{"formula": "amorphous SiO2 (4.1 F nm⁻²)", "case": "etch step (*O)SiF3 + Cl(g) → *O• + SiClF3(g) (Cl• breaking the last Si-O back bond, from the Si side; once the site has reacted with 2 HF), four-coordinate silicon site, initial bond distances 1.56, 1.57 and 1.57 Å to fluorine and 1.60 Å to oxygen, 1.45 nm² cell", "xc": "transition-state theory on rev-vdW-DF2//r²SCAN+rVV10", "remark": "r2SCAN+rVV10 missed its lab check on barriers; one patch of a glass that a learned potential made; one site of one small amorphous model; semilocal DFT tends to lower or remove radicals' barriers; the products lie above the transition state; the surface is metastable, as it has a lower form", "common logarithm of the elementary-step rate constant in s⁻¹ at 25 °C, referenced to the adsorbed state": -9.5, "common logarithm of the elementary-step rate constant in s⁻¹ at 250 °C, referenced to the adsorbed state": -0.2, "common logarithm of the elementary-step rate constant in s⁻¹ at 600 °C, referenced to the adsorbed state": 4.8}